transition state for the gas-phase ligand-exchange reaction PtCl2(CO)2 + Ga(CH3)3 → Pt(CH3)Cl(CO)2 + Ga(CH3)2Cl, along the singlet reaction coordinate
functional: ωB97X-D3(BJ)
bond-forming Ga···Cl distance: 2.41 Å
Mayer bond order of the developing gallium–chlorine bond: 0.41

prereaction complex for the ligand exchange WO2Cl2(g) + Ga(CH3)3(g) → WO2(CH3)Cl(g) + Ga(CH3)2Cl(g), singlet state
functional: ωB97X-D3(BJ)
r(Ga–Cl) for the bond made in the reaction: 3.87 Å
MBO(Ga–Cl) for the bond formed during the reaction: 0.00